Calculated properties

| compound | system | functional | remark | result |
|---|---|---|---|---|
| free pair of neutral oxygen and technetium atoms | lowest electronic state found, the interaction energy over the bare nuclei's repulsion | scalar-relativistic r²SCAN | not checked against measurements | screening function at r = 0.45 Å 0.0852; screening function at r = 0.5 Å 0.0703; screening function at r = 0.6 Å 0.0467; screening function at r = 0.7 Å 0.0295 |
| bare TiN(100) | MoO2Cl2 adsorbed on a full inhibitor layer of 1-hexyne (bound by BuCCH → C6H9* + ½ H2; 5.6 per nm²), 1.78 nm² cell | optB88-vdW//r²SCAN+rVV10 | not checked against measurements | energy change on adsorption of the intact molecule (negative if bound) -0.60 eV |
| an isolated pair of neutral Mn and Nb atoms | lowest electronic state found, spin-unrestricted | scalar-relativistic MP2 | less sure, as one determinant describes the pair poorly; unlike r2SCAN's | net number of unpaired electrons at 1.6 Å 2 |
| the gas-phase ion-pair formation e⁻ + ZnEt(OEt) → ZnEt⁺ + OEt⁻ + e⁻ | - | r²SCAN-D4//ωB97X-D3(BJ) | not checked against measurements | 0 K thermochemical threshold energy 9.07 eV |
| 180° domain wall on the (110) plane in tetragonal KNbO3 | at -1% biaxial strain across the polar axis | r²SCAN+rVV10 | - | ⟨d(K)⟩ in the domain interior 2.826 Å; ⟨d(Nb)⟩ in the domain interior 2.003 Å; mean bond length of K at the wall 2.825 Å; mean bond length of Nb at the wall 2.003 Å; mean K bond length at the transition state for domain-wall motion 2.826 Å; mean Nb bond length at the transition state for domain-wall motion 2.001 Å |
| (101) surface of α-cristobalite SiO2 with a single-silanol density of 4.9 nm⁻² | etch step (*O)3Si(CH3) + HF(g) → (*O)2SiF(CH3) + *OH (HF breaking the Si-O back bond), 1.63 nm² cell | rev-vdW-DF2//r²SCAN+rVV10 | r2SCAN+rVV10 missed its lab check on barriers | activation energy E_a with respect to the adsorbed reactant state 1.50 eV; E(TS) − E(separated reactants) 0.92 eV; reverse barrier height 0.34 eV |
| one adsorbed Pt atom on an Ti(0001) substrate | unreacted with the surface | DFT-PBEsol | the same calculation in r2SCAN+rVV10 missed its lab check; includes a change of the slab's own moment; the program warned about an electronic state; the slab's magnetism may be an artefact | adatom binding energy E_b, free-atom reference (positive = bound) 7.91 eV |
| polar o-ZrO2 with 12.5% of the cations replaced by Fe and 3.12% of the O sites left vacant as compensation | stress-free, one quasi-random Zr28Fe4O62 cell | DFT-r2SCAN | not checked against measurements; the polar phase is strongly distorted | average high-frequency dielectric constant ε_∞ 5.13 |